First-principles data

We ran r2SCAN on Ba4Pt3Ag (Pmm2, no. 25) and found that its mean Bader basin volume (Ba) is 28.3 Å³, its mean Bader basin volume (Pt) is 34.2 Å³ and its mean Bader basin volume (Ag) is 31.6 Å³.

We ran r2SCAN on La15In4Ga (P4/mmm, no. 123) and found that its mean Bader basin volume (La) is 29.7 Å³, its mean Bader basin volume (In) is 40.6 Å³ and its mean Bader basin volume (Ga) is 35.6 Å³.

When RbBaInAs2 (C2/m, no. 12) is calculated with r2SCAN+rVV10, the mean Bader basin volume (Rb) is 32.7 Å³, the mean Bader basin volume (Ba) is 30.9 Å³, the mean Bader basin volume (In) is 25.1 Å³ and the mean Bader basin volume (As) is 42.0 Å³.

When Li2PuSe3 (C2/m, no. 12) is calculated with r2SCAN, the mean Bader basin volume (Li) is 4.1 Å³, the mean Bader basin volume (Pu) is 19.6 Å³ and the mean Bader basin volume (Se) is 36.2 Å³.

When RbNaAgF6 (C2, no. 5) is calculated with r2SCAN, the mean Bader basin volume (Rb) is 27.3 Å³, the mean Bader basin volume (Na) is 8.3 Å³, the mean Bader basin volume (Ag) is 11.1 Å³ and the mean Bader basin volume (F) is 17.4 Å³.

When CsCrSnSe4 (Pm) is calculated with r2SCAN+rVV10, the mean Bader basin volume (Cs) is 38.0 Å³, the mean Bader basin volume (Cr) is 10.9 Å³, the mean Bader basin volume (Sn) is 16.5 Å³ and the mean Bader basin volume (Se) is 33.0 Å³.

When MgCoGe (Pnma, no. 62) is calculated with r2SCAN, the mean Bader basin volume (Mg) is 5.8 Å³, the mean Bader basin volume (Co) is 16.1 Å³ and the mean Bader basin volume (Ge) is 22.4 Å³.

When Rb2OsBr6 (I4/mmm, no. 139) is calculated with r2SCAN+rVV10, the mean Bader basin volume (Rb) is 27.7 Å³, the mean Bader basin volume (Os) is 15.4 Å³ and the mean Bader basin volume (Br) is 34.4 Å³.

When SrIrZn3 (C2/m, no. 12) is calculated with r2SCAN, the mean Bader basin volume (Sr) is 19.8 Å³, the mean Bader basin volume (Ir) is 27.8 Å³ and the mean Bader basin volume (Zn) is 16.9 Å³.

When Gd3InS6 (Pnnm, no. 58) is calculated with r2SCAN, the mean Bader basin volume (Gd) is 16.5 Å³, the mean Bader basin volume (In) is 14.8 Å³ and the mean Bader basin volume (S) is 25.7 Å³.

We ran r2SCAN on Zn2PdO4 (Imma, no. 74) and found that its mean Bader basin volume (Zn) is 9.7 Å³, its mean Bader basin volume (Pd) is 10.8 Å³ and its mean Bader basin volume (O) is 11.6 Å³.

We ran r2SCAN on Y3Pd5Ag (P63/mcm, no. 193) and found that its mean Bader basin volume (Y) is 14.2 Å³, its mean Bader basin volume (Pd) is 22.4 Å³ and its mean Bader basin volume (Ag) is 19.7 Å³.

We ran r2SCAN+U on Li2Ni2PtO6 (C2/m, no. 12) and found that its mean Bader basin volume (Li) is 3.1 Å³, its mean Bader basin volume (Ni) is 7.7 Å³, its mean Bader basin volume (Pt) is 12.4 Å³ and its mean Bader basin volume (O) is 12.4 Å³.

When Na4Al3Ge3O12Br (P-43n, no. 218) is calculated with r2SCAN, the mean Bader basin volume (Na) is 9.6 Å³, the mean Bader basin volume (Al) is 3.6 Å³, the mean Bader basin volume (Ge) is 8.0 Å³, the mean Bader basin volume (O) is 19.8 Å³ and the mean Bader basin volume (Br) is 54.8 Å³.

When Rb3TiOF5 (I4mm, no. 107) is calculated with r2SCAN, the mean Bader basin volume (Rb) is 26.6 Å³, the mean Bader basin volume (Ti) is 6.8 Å³, the mean Bader basin volume (O) is 19.0 Å³ and the mean Bader basin volume (F) is 16.5 Å³.

When Hf4Rh5Pt (C2/m, no. 12) is calculated with r2SCAN, the mean Bader basin volume (Hf) is 12.5 Å³, the mean Bader basin volume (Rh) is 18.8 Å³ and the mean Bader basin volume (Pt) is 21.1 Å³.